Compound; Space group; Theory; Result
NpCaSr2N4; Fmm2; DFT (r2SCAN); average volume per atom 16 Å³ per atom
HgH2S; C2/m; r2SCAN+rVV10; average volume per atom 18 Å³ per atom
InScY2C; P4/mmm; DFT (r2SCAN); "shear modulus G 74.0 GPa; Young's modulus 174 GPa; Poisson's ratio (μ) 0.17; ρ 5.25 g cm⁻³; bulk modulus (K) 89.0 GPa; universal anisotropy index A^U 0.05"
VO3H2; C2/c; hybrid DFT (HSE06); calculated bandgap energy 3.1 eV